Simulation summary

When RhCuAl₄ [I422] (under uniaxial strain of +1% in the [001] direction) is calculated with DFT-PBEsol, the volume is 15 Å³/atom.
In experiments on LiNbO3 (R3c), the formation enthalpy is -1338 kJ/mol, or -2.774 eV/atom. When paraelectric LiNbO3 [R-3c] is calculated with DFT-PBEsol (remark: doubtful: it includes the strain energy of another functional's geometry), the formation energy is -2.6 eV/atom.
We ran PET-OMat-S (machine-learned potential) on Fe₆Al₂SnSi₃ [P3m1] and found that its bulk modulus is 159 GPa.
When BaTi₂HfO₆ [R32] is calculated with SevenNet-0 (machine-learned potential) (remark: without LO-TO splitting), the highest zone-center phonon is 637 cm-1.
As measured, unstrained Mg2SnS4 (orthorhombic, Pnma) has a band gap of 2.05 eV (approximate). We ran DFT-PBE on Mg2SnS4 [Pnma] (+2.4% uniaxial strain along [010], other dimensions held) and found that its calculated smallest direct gap is 2.054 eV.
When FeSi [Pm-3m] is calculated with DFT (LDA), the mean Fermi velocity is 2.092 10⁵ m/s and the energy relative to the P213 structure is 1.71 meV/atom.
We ran PW91 on Ni₄GeSi₃ [Pm] and found that its density of states within about 0.2 eV of the Fermi level is 0.275 states/eV per atom.
Experiment gives V3Si (Pm-3n) a density of 5.67 g/cm³ (A15, fast-neutron irradiated, hydrostatic weighing) and a = 4.725 Å (Cr3Si type). We ran DFT (r2SCAN) on A15 V₃Si [Pm-3n] and found that its density is 5.851 g/cm³, its mean distance to the nearest neighbour is 2.410 Å, its lattice constant a is 4.683 Å and its mean distance from the Si site to its 12 nearest neighbours is 2.618 Å.
We ran DFT-PBE on In₆P₄SbAs [C2] (shear strain of +3.6% between the [100] and [010] directions) and found that its energy relative to the unstrained cell is 3.884 meV/atom and its shear stress is 1.256 GPa.
We ran DFT-PBEsol on a sheet of HfVS₄ and found that its density of states within about 0.2 eV of the Fermi level is 0.466 states/eV per atom, its spin polarisation near the Fermi level is 77.49 % and its largest spin moment on one atom is 0.976 μB.
When SrAl2NbO6 [I-42m] is calculated with SevenNet-l3i5 (machine-learned potential) (remark: without LO-TO splitting), the highest zone-center phonon is 708 cm-1.
We ran DFT (LDA) on In₂O₂ClBr [Pmm2] and found that its volume is 20 Å³/atom.